{"compound": "α-cristobalite SiO2(101) with a single-silanol density of 4.9 nm⁻²", "system": "reaction Al-O-H* + TiCl4 → Al-O-TiCl3* + HCl (next cycle's ligand exchange; following O-H* + AlMe3 → O-AlMe2* + CH4 and then O-AlMe2* + H2O → O-AlMe(OH)* + CH4 and then O-AlMe(OH)* + H2O → O-Al(OH)2* + CH4; the grafted Al is bonded to one O and one OH of the surface), simulation cell of area 1.63 nm²", "method": "r2SCAN+rVV10", "remark": "the starting surface has a lower form", "length of the newly formed Ti–O bond in the product [Å]": 1.72}